First-principles data

As measured, MoN (phase not stated) has a formation enthalpy of -17 kcal/mol.
Task: estimate the PBE result for NiAs-type MoN (space group P63/mmc) (remark: doubtful: it includes the strain energy of another functional's geometry).
Answer: formation energy -0.1 eV per atom